Computed values

Crystal  Space group  System  Theory  Remark  Result
polar orthorhombic HfO2  Pca21  substitutional Sc impurity at the Hf site complexed with a substitutional Sc impurity at the Hf site, lowest-energy configuration for each charge state  HSE06  the pair may not be bound; not checked against measurements  relaxation volume in charge state -2 with the Fermi level at the valence band maximum 2.2 Å^3; relaxation volume at charge -2, Fermi level at the bottom of the conduction band -0.6 Å^3; ∂E^f/∂ε_biax, (001) plane, tensile ε > 0, q = -2, EF = VBM -19 meV/%; strain sensitivity of the charged-state formation energy at the VBM, q = -2, uniaxial tensile stress along [100], signed per unit tensile strain 38 meV/%
CuAu-I ordered InGaAs2  P-4m2  Pt at an interstitial site, alloy with ordered site occupancies, in the most stable geometry found along its diffusion pathway  DD-r2SCAN  a rival form or path lies close; not checked against measurements  V_rel (q = 0) 19.5 Å^3
HfSiO4  I41/amd  Al on Si's site next to interstitial H, in its lowest form at each charge  DD-r2SCAN  not checked against measurements  relaxation volume in charge state +1 with the Fermi level at the valence band maximum 6.2 Å^3; relaxation volume at charge +1, Fermi level at the bottom of the conduction band 10.1 Å^3
rock-salt MgO  -  substitutional Li impurity at the Mg site complexed with a substitutional Sc impurity at the Mg site, lowest-energy configuration for each charge state  DD-r2SCAN  not checked against measurements  V_rel (q = 0) 3.3 Å^3; minimum dE_f/dε over defect orientations for biaxial tensile strain in the (001) plane, charge state 0 -55 meV/%; maximum dE_f/dε over defect orientations for biaxial tensile strain in the (001) plane, charge state 0 -47 meV/%; strain derivative of the defect formation energy for uniaxial stress along [110] (tensile strain positive), charge state 0, minimum over defect orientations -26 meV/%; highest slope of formation energy vs. tensile strain among defect orientations, uniaxial stress along [110], charge 0 -20 meV/%
c-BN  -  substitutional Ti impurity at the B site complexed with a vacant B site, in the energetically most favorable arrangement on its migration route  r²SCAN  not checked against measurements  relaxation volume in charge state -2 with the Fermi level at the valence band maximum 11.8 Å^3; relaxation volume at charge -2, Fermi level at the bottom of the conduction band 10.7 Å^3
ZB InP  -  substitutional Re impurity at the In site, lowest-energy configuration for each charge state  r²SCAN  -  V_rel (q = 0) -14.5 Å^3; strain derivative of the formation energy in charge state 0 under tensile biaxial strain in the (001) plane 56 meV/%; strain derivative of the defect formation energy under uniaxial tension along [110], charge state 0 28 meV/%
theta-TaN  P-6m2  substitutional Zr impurity at the Ta site complexed with a vacant Ta site, in the energetically most favorable arrangement on its migration route  RPBE  a rival form or path lies close; not checked against measurements  defect relaxation volume -0.8 Å^3
wurtzite AlN  P63mc  substitutional Be impurity at the Al site complexed with a substitutional Ca impurity at the Al site, lowest-energy configuration for each charge state  HSE06  the pair may not be bound; not checked against measurements  relaxation volume in charge state -2 with the Fermi level at the valence band maximum 8.9 Å^3; relaxation volume at charge -2, Fermi level at the bottom of the conduction band -5.1 Å^3; ∂E^f/∂ε_biax, (001) plane, tensile ε > 0, q = -2, EF = VBM -429 meV/%; strain sensitivity of the charged-state formation energy at the VBM, q = -2, uniaxial tensile stress along [100], signed per unit tensile strain -152 meV/%